Computed values

| Compound | Symmetry | Case | Functional | Remark | Result |
|---|---|---|---|---|---|
| 1,3-CHD/Rh(100) | - | 1.16 nm² cell, chd: 1,3-cyclohexadiene | rev-vdW-DF2 | lies above a mixture of thinner and denser layers in rev-vdW-DF2 | WF at 2.6 per nm² 3.96 eV; Bader net charge per adsorbed species (mean) at 2.6/nm² -0.28 e |
| Ru2Al3 | I4/mmm | free-standing 1.43 nm thick (001) film, 10 atomic layers, both faces Al-terminated and cut 1.26 Å above the next Ru layer | DFT (r2SCAN) | this method missed its lab check on elements' work functions | work function Φ 3.30 eV |
| titanium disilicide (TiSi$_2$) | Cmcm, No. 63 | freestanding 4.96-nm-thick (010)-oriented thin film, 36 atomic layers, both faces Si-terminated and cut 1.99 Å above the next Ti layer | RPBE on rescaled r2SCAN geometries | this method missed its lab check on elements' work functions | work function Φ 5.04 eV |
| adsorbed Cp layer on the Al-terminated NiAl(100) surface | - | 1.0 nm² cell | rev-vdW-DF2 | - | WF at 4.0 per nm² 3.58 eV; Bader net charge per adsorbed species (mean) at 4.0/nm² -1.41 e |